Compound, Space group, Case, Method, Remark, Result
monoclinic Fe-Pd-Zn compound FePd₆Zn₅, C2/m, -, r2SCAN meta-GGA, -, zz component of the Fe electric-field-gradient tensor in its principal axis system -2.89 ×10²¹ V/m²; EFG asymmetry (Fe) 0.69
monoclinic Rb₂TlVCl₆ (rubidium thallium vanadium chloride), P2₁/m, -, r2SCAN+U+rVV10, -, formation energy from the elements -1.8 eV atom⁻¹
rhombohedral Ce₅Mn₂B₆ (cerium manganese boride), R3̄m, -, r2SCAN meta-GGA, -, ρλ product along the least favorable axis 55.7 ×10⁻¹⁶ Ω m²
monoclinic Sc₄SiTeSe₂, P2/m, -, r2SCAN meta-GGA, -, interband contribution to ε2 at 3 eV 7.0; interband contribution to ε2 at 5 eV 8.3
trigonal Zr₂Ni₄GaSb (zirconium nickel gallium antimonide), P3̄m1, -, r2SCAN meta-GGA, -, density of states at the Fermi level 0.55 per eV per atom
Sr3Ge5, Fdd2, -, r2SCAN meta-GGA, -, "ħω_p 1.07 eV; √⟨v_F²⟩ 2.57 ×10⁵ m/s; product of resistivity and mean free path 122 ×10⁻¹⁶ Ω m²; ωp,min 0.75 eV; largest principal plasma frequency 1.21 eV; ρλ product along the best axis 98.5 ×10⁻¹⁶ Ω m²"
trigonal Fr₂RuF₆ (francium ruthenium fluoride), P3̄m1, -, r2SCAN meta-GGA, -, spacing between the uppermost valence band and the next one of like spin 0.70 eV
tetragonal CdAg₂SiSe₄, I4̄2m, -, r2SCAN+rVV10, -, mean net atomic charge of Ag from Bader analysis 0.33 e; mean net atomic charge of Cd from Bader analysis 0.84 e; mean net atomic charge of Si from Bader analysis 2.19 e; mean net atomic charge of Se from Bader analysis -0.92 e
RhPt6Au, C2/m, -, r2SCAN meta-GGA, -, density of states at the Fermi level 1.16 per eV per atom
triclinic C₁₂H₁₁N₃OS, P1̄, -, r2SCAN+rVV10, -, energy offset between the first and second valence bands 0.21 eV
LaPd2Au, Pmma, -, r2SCAN meta-GGA, -, volume per atom 21 Å³/atom
monoclinic Ti₅TaC₄ (titanium tantalum carbide), C2/m, -, r2SCAN meta-GGA, -, zz component of the Ta electric-field-gradient tensor in its principal axis system -8.03 ×10²¹ V/m²; EFG asymmetry (Ta) 0.05; absolute value of eQV_zz/h at the tantalum nucleus 615 MHz; highest pure quadrupole resonance frequency of tantalum 132 MHz
tetragonal Sr-Pd-Zn compound SrPd₂Zn₄, P4₂/mnm, -, r2SCAN meta-GGA, "metallic, and in good metals electrons carry most of the heat", ratio of bulk modulus to shear modulus 3.07; longitudinal elastic wave velocity (vl) 4.10 km/s; transverse acoustic velocity 1.96 km/s; average elastic wave velocity vm 2.20 km/s; θD 252 K; lower limit of lattice thermal conductivity 0.66 W m⁻¹ K⁻¹
MgNi6As3P, P-6m2, -, r2SCAN meta-GGA, -, ρλ product along the least favorable axis 17.2 ×10⁻¹⁶ Ω m²
monoclinic MgAu₂Ge (magnesium gold germanide), P2₁/m, -, r2SCAN meta-GGA, -, perceptual lightness L* 86; CIE 1976 a* coordinate -1; b* (CIELAB color) -2; chroma C* 2
Zr2VN2, C2/m, -, r2SCAN meta-GGA, -, zz component of the V electric-field-gradient tensor in its principal axis system -6.58 ×10²¹ V/m²; EFG asymmetry (V) 0.47; absolute value of eQV_zz/h at the vanadium nucleus 8.27 MHz; highest pure quadrupole resonance frequency of vanadium 1.73 MHz
KInW2O8, P-3m1, -, r2SCAN meta-GGA, -, per-atom electron population of the occupied W(5d) states 3.2; band center ε_5d − E_VBM of occupied W states -3.21 eV; per-atom electron population of the occupied O(2p) states 4.8; band center ε_2p − E_VBM of occupied O states -1.71 eV
tetragonal La-Cu-Zn compound La₃Cu₂Zn, P4/mmm, -, r2SCAN meta-GGA, -, formation energy from the elements -0.2 eV atom⁻¹
CsCaHF2, P4/mmm, -, r2SCAN + SOC, -, magnitude of the valence-band spin splitting 0.00 meV; valence-band linear Rashba/Dresselhaus spin-splitting coefficient 0.00 eV Å; SOC-induced conduction-band spin splitting 0.00 meV; spin-splitting strength α in the conduction band 0.00 eV Å
triclinic C₁₈H₁₂Cl₂N₂O, P1̄, -, r2SCAN+rVV10, -, per-atom electron population of the occupied N(2p) states 3.2; band center ε_2p − E_VBM of occupied N states -4.84 eV; per-atom electron population of the occupied Cl(3p) states 5.1; band center ε_3p − E_VBM of occupied Cl states -3.30 eV
C5H3Ag2N3O5, P21/c, -, HSE06 hybrid DFT, -, computed direct gap Eg^dir 3.02 eV; computed E_gap with SO coupling 2.99 eV
orthorhombic Hf-Ir-Al compound HfIr₂Al₃, Pmc2₁, Mössbauer hyperfine parameters of 193Ir, r2SCAN meta-GGA, -, average Mössbauer isomer shift (IS) referenced to iridium metal 0.63 mm/s
orthorhombic Pd-Sn compound Pd₅Sn₂, Ibam, -, r2SCAN meta-GGA, -, 450 nm reflectance 51 %; 550 nm reflectance 57 %; 633 nm reflectance 58 %; 650 nm reflectance 59 %
CoCr2Se4, Fd-3m, -, r2SCAN meta-GGA, -, per-atom electron population of the occupied Co(3d) states 7.4; band center ε_3d − E_VBM of occupied Co states -2.90 eV; per-atom electron population of the occupied Cr(3d) states 4.7; band center ε_3d − E_VBM of occupied Cr states -2.40 eV; per-atom electron population of the occupied Se(4p) states 4.7; band center ε_4p − E_VBM of occupied Se states -3.24 eV
trigonal In₂HfF₆ (indium hafnium fluoride), P3̄m1, -, HSE06 hybrid DFT, -, "computed direct gap Eg^dir 2.80 eV; computed E_gap with SO coupling 1.61 eV; computed direct gap Eg,dir with spin-orbit coupling included 2.66 eV"
tetragonal Sc-Ru-Pd compound Sc₃Ru₂Pd, P4/mmm, -, r2SCAN meta-GGA, -, "ħω_p 4.77 eV; √⟨v_F²⟩ 6.16 ×10⁵ m/s; product of resistivity and mean free path 14.3 ×10⁻¹⁶ Ω m²; ωp,min 4.66 eV; largest principal plasma frequency 4.98 eV; ρλ product along the best axis 14.2 ×10⁻¹⁶ Ω m²"
hexagonal Sm-Au-Pb compound SmAuPb, P6₃/mmc, -, r2SCAN meta-GGA, -, mean Sm Bader volume 20.5 Å3; mean Au Bader volume 27.5 Å3; mean Pb Bader volume 28.7 Å3
rhombohedral NiNaP₃O₉, R3, -, r2SCAN+U shifted to the HSE06 gap, -, no(589 nm) 1.56; refractive index for 589 nm light polarised parallel to the c-axis 1.53
monoclinic Mo-Co-Ni compound Mo₂CoNi₆, C2/m, -, r2SCAN meta-GGA, -, mean Mo Bader volume 13.0 Å3; mean Co Bader volume 10.9 Å3; mean Ni Bader volume 11.2 Å3
monoclinic K₂CaUS₄ (potassium calcium uranium sulfide), P2/m, -, r2SCAN+rVV10 shifted to the HSE06 gap, -, refractive index n (λ → ∞) 2.06; electronic contribution to the dielectric constant 4.26; n(589 nm) 2.15; long-wavelength refractive-index anisotropy 0.160; optical anisotropy Δn (589 nm) 0.235; direct absorption edge (α = 1 μm⁻¹) 2.83 eV
orthorhombic WPt₂Ge₃ (tungsten platinum germanide), Pmc2₁, -, r2SCAN meta-GGA, -, volume per atom 16 Å³/atom
monoclinic C₉H₁₂N₂O₄, P2₁, -, r2SCAN+rVV10 shifted to the HSE06 gap, -, direct absorption edge (α = 1 μm⁻¹) 3.88 eV; computed blueshift of the absorption onset from the bandgap 0.07 eV; direct absorption edge (α = 10 μm⁻¹) 3.88 eV; optical absorption coefficient for vertical transitions at a wavelength of 589 nm 0.00 per μm; maximum theoretical PV efficiency for a 0.5-micrometer-thick absorber (direct absorption only) 0.1 %